DFT results

[r2SCAN+rVV10] interstitial H near the interface of amorphous SiO2 on monolayer MoS2, 0.4 Å into the monolayer MoS2 from interface 1, bonded to 1 O at charge +1, bonded to 1 S at charge -1 (remark: one site in one model; includes a wider rearrangement of the stack; its depth differs with its charge; the same calculation in HSE06 missed its lab check): effective U for charge state 0 = 0.12 eV
[r2SCAN] Al vacancy near the Si3N4/Al0.25Ga0.75N interface, polar faces of Al0.25Ga0.75N, 3.2 Å into the Al0.25Ga0.75N from interface 1, the metal face, (0001), of Al0.25Ga0.75N against Si3N4, at a site bonded to 4 N (remark: one site in one model; a nearby site is lower; a lower state of another sort isn't counted; the defect moves or rebonds away from this site; the same calculation in HSE06 missed its lab check): effective U for charge state -2 = 0.43 eV
[TASK] near-interface V_Ga at the Al2O3/In0.5Ga0.5As(001) interface, As-terminated, 5.4 Å into the In0.5Ga0.5As from interface 1, the upper As-terminated (001) face of In0.5Ga0.5As against Al2O3, at a site bonded to 4 As (remark: one site in one model; not converged with the cell's size; the same calculation in HSE06 missed its lab check): effective U for charge state -2 = 0.17 eV
[TASK] interstitial O near the a-HfO2/a-Al2O3 interface, 5.8 Å into the amorphous HfO2 from interface 1, bonded to 3 Hf + 1 O at charge +2, bonded to 4 Hf at charge -2 (remark: one site in one model; the same calculation in HSE06 missed its lab check): effective U for charge state +1 = -0.19 eV
[DD-PBE0] O_i in amorphous InGaZnO4 with a low mass density of 5.53 g/cm³, at a site where it rests at charge 0 as a peroxide ion, with O bonded to Zn at 2.06 Å, Ga at 2.28 Å, In at 2.38 Å, and O bonded to Zn at 2.01 Å, In at 2.19 Å (remark: a learned potential made the glass; not checked against measurements, and a related check on crystals missed; a single hole may be bound too weakly; one site in one model): effective Hubbard correlation energy U of the defect = 0.02 eV
[TASK] C on Hf's site near the interface of monoclinic HfO2(001) on amorphous SiO2, 0.4 Å into the monoclinic HfO2 from interface 2, at a site bonded to 7 O (remark: one site in one model; includes a wider rearrangement of the stack; its depth differs with its charge; the same calculation in HSE06 missed its lab check): effective U for charge state -1 = -2.79 eV
[TASK] near-interface Si vacancy in SiO2/Si0.75Ge0.25(110) with the Si0.75Ge0.25 strained to match Si, 8.7 Å into the Si0.75Ge0.25 from interface 1, at a site bonded to 4 Si (remark: one site in one model; a nearby site is lower; a lower state of another sort isn't counted; not converged with the cell's size; the same calculation in HSE06 missed its lab check): effective U for charge state +1 = 0.17 eV, effective U for charge state 0 = 0.79 eV
[HSE06] interstitial H near SiO2 on Si-strained Si0.5Ge0.5(001), 1.8 Å into the amorphous SiO2 from interface 1, bonded to 1 Si at charge +1, bonded to 1 Si at charge -1 (remark: one site in one model; this method missed its lab check): effective U for charge state 0 = 0.57 eV